DFT results

Formula  Space group  System  Functional  Softest optical mode frequency at q = 0 (negative if unstable) [cm⁻¹]
SnGeO4  Cmmm  +1.8% shear strain between [001] and [010]  rigid-ion Morse (force field)  164.2
ordered AlP₀.₅As₀.₅  R3m, #160  -  PBE+D3(BJ)  85.91
PtAuSn8  C222  -  SevenNet-0 (machine-learned potential)  21.45
Hf3V3C4  P3m1  -  MACE-MPA-0 (machine-learned potential)  -51.86
ReO3-type tungstic oxide  -  +1.6% uniaxial deformation along [001]  WC  -330.1
Mo2S2SeTe  P3m1  -  r2SCAN+rVV10  16.77
ordered Sn₀.₅Si₀.₅O₂  P6₃, #173  -  DFT-PBE  -64.61
Pd-Au compound Pd₂Au  Immm, #71  +2.25% shear deformation between [100] and [010]  PET-MAD-S 1.6 (machine-learned potential)  102.7
CdHgSTe  Pmm2  -  PET-MAD-S 1.6 (machine-learned potential)  20.12
C₅Ge₂Si₅  Pmm2, #25  -  PET-MAD-S 1.6 (machine-learned potential)  88.50
AlB2-type yttrium diboride  P6/mmm, #191  -  DFT-PBEsol  357.4
Mo-Ag compound MoAg  P6̄m2, #187  -  MACE-MPA-0 (machine-learned potential)  68.71